Simulation summary

According to HSE06 + SOC, electrons in BeO (space group P42/mnm) has a highest power factor normalised by the relaxation time at 300 K of 3.2 ×10¹⁰ W/(m K² s), a highest power factor normalised by the relaxation time at 600 K of 8.7 ×10¹⁰ W/(m K² s) and a highest power factor normalised by the relaxation time at 900 K of 16 ×10¹⁰ W/(m K² s).
At the r²SCAN level, Cu2Ge3O8 (space group No. 12) shows an rms displacement of Cu along the a axis at 298 K of 0.067 Å, an rms vibrational amplitude of Cu in the b direction at 298 K of 0.066 Å, a 298 K rms displacement ⟨u_c²⟩^(1/2) of copper atoms of 0.082 Å, an rms displacement of Ge along the a axis at 298 K of 0.067 Å, an rms vibrational amplitude of Ge in the b direction at 298 K of 0.053 Å and a 298 K rms displacement ⟨u_c²⟩^(1/2) of germanium atoms of 0.056 Å.